DFT results

ZrHf2Nb (space group Pmm2)
functional: PET-OMAD-S (machine-learned potential)
lowest optical phonon at the zone centre (negative if imaginary): 38.02 cm⁻¹

V2Ni (space group Fm-3m)
functional: MEAM (force field)
lowest optical phonon at the zone centre (negative if imaginary): 213.1 cm⁻¹

Ta2MoCN2 (space group Amm2)
functional: PET-MAD-S 1.6 (machine-learned potential)
lowest optical phonon at the zone centre (negative if imaginary): 175.9 cm⁻¹

Mo2PtAg (space group Pmm2)
functional: PET-OMAD-S (machine-learned potential)
lowest optical phonon at the zone centre (negative if imaginary): 88.96 cm⁻¹

NbCoPb (space group F-43m), +4.5% biaxial strain in the (110) plane
functional: PET-OMAD-S (machine-learned potential)
lowest optical phonon at the zone centre (negative if imaginary): 149.7 cm⁻¹

SnSSe (space group P63mc)
functional: PET-OMat-S+D3(BJ) (machine-learned potential)
lowest optical phonon at the zone centre (negative if imaginary): 25.37 cm⁻¹

ordered Sn0.2Si0.8C (space group R3m)
functional: PET-OMat-S (machine-learned potential)
lowest optical phonon at the zone centre (negative if imaginary): 105.0 cm⁻¹

zinc-blende InAs (space group F-43m), +2% uniaxial strain along [111], other dimensions held
functional: DFT (PBE)
lowest optical phonon at the zone centre (negative if imaginary): 193.6 cm⁻¹

cotunnite HfO2, +2% biaxial strain in the (010) plane
functional: DFT (PBE)
lowest optical phonon at the zone centre (negative if imaginary): 76.82 cm⁻¹
mean electronic relative permittivity: 5.698
long-wavelength refractive index (mean over directions): 2.387
experimental value: unstrained HfO2 (phase not stated): electronic permittivity = 4 (refractive index squared), refractive index = 2.122 (at 589 nm)

Pb2HfNbO6 (space group P4/mmm)
functional: SevenNet-0 (machine-learned potential)
lowest optical phonon at the zone centre (negative if imaginary): -81.17 cm⁻¹

RuFeTe4 (space group P2/m), +2% uniaxial strain along [010], other dimensions held
functional: DFT (LDA)
lowest optical phonon at the zone centre (negative if imaginary): 108.8 cm⁻¹

Bi2Pd (space group I4/mmm), +2.4% biaxial strain in the (001) plane
functional: DFT (LDA)
lowest optical phonon at the zone centre (negative if imaginary): 45.33 cm⁻¹

NiMo (space group P-6m2)
functional: EAM (force field)
lowest optical phonon at the zone centre (negative if imaginary): 90.61 cm⁻¹

anatase-type SnO2 (space group I41/amd)
functional: MACE-MPA-0+D3(BJ) (machine-learned potential)
lowest optical phonon at the zone centre (negative if imaginary): 127.0 cm⁻¹

Sc2PI3 (space group P4/mmm)
functional: MACE-MPA-0 (machine-learned potential)
lowest optical phonon at the zone centre (negative if imaginary): -96.22 cm⁻¹

Sr2SnTiO6 (space group I4/m)
functional: DFT (PBEsol)
lowest optical phonon at the zone centre (negative if imaginary): -39.08 cm⁻¹
mean electronic relative permittivity: 4.991
long-wavelength refractive index (mean over directions): 2.234
birefringence (extraordinary less ordinary index): 0.019